Computed values

Q: What does CCSD(T)//ωB97X-D3(BJ) give for the gas-phase dissociative electron attachment e⁻ + nPr → C3H6 + H⁻ (parent molecule: propyl radical) (remark: not checked against measurements)?
A: The thermochemical threshold Eth(0 K) is 0.65 eV.

Q: What does B2GP-PLYP-D3(BJ)//ωB97X-D3(BJ) give for the gas-phase dissociative electron attachment e⁻ + Hf(NH2)2(NMe2) → Hf(NH2)(NMe2) + NH2⁻ (remark: not checked against measurements)?
A: The thermochemical threshold Eth(0 K) is 3.63 eV.

Q: What does B2GP-PLYP-D3(BJ)//ωB97X-D3(BJ) give for Cl⁻ formation from gaseous GaCl(OH2) by electron-induced ion-pair dissociation, leaving Ga(OH2)⁺ (remark: not checked against measurements)?
A: The thermochemical threshold Eth(0 K) is 6.41 eV.

Q: What does B2GP-PLYP-D3(BJ)//ωB97X-D3(BJ) give for the gas-phase ion-pair formation e⁻ + TeEtF → TeF⁻ + C2H5⁺ + e⁻ (remark: not checked against measurements)?
A: The thermochemical threshold Eth(0 K) is 8.21 eV.

Task: estimate the PBE0-D3(BJ)//ωB97X-D3(BJ) result for the gas-phase DEA channel Zr(OH)2 + e⁻ → Zr(OH) + OH⁻ (remark: not checked against measurements; a ground state's spin is unsure).
Answer: thermochemical threshold Eth(0 K) 3.92 eV

Task: estimate the ωB97M-V//ωB97X-D3(BJ) result for SiF2I⁺ formation from gas-phase SiF2ClI (e⁻ + SiF2ClI → SiF2I⁺ + Cl + 2e⁻) (remark: not checked against measurements).
Answer: thermochemical threshold Eth(0 K) 12.89 eV

Task: estimate the r²SCAN-D4//ωB97X-D3(BJ) result for the gas-phase EI fragmentation pathway GeHF2 + e⁻ → GeF2 + H⁺ + 2e⁻ (remark: not checked against measurements).
Answer: thermochemical threshold Eth(0 K) 14.76 eV

Q: What does CCSD(T)//ωB97X-D3(BJ) give for Cl⁻ formation from gaseous HfClBr2 by electron-induced ion-pair dissociation, leaving HfBr2⁺ (remark: not checked against measurements)?
A: The thermochemical threshold Eth(0 K) is 9.08 eV.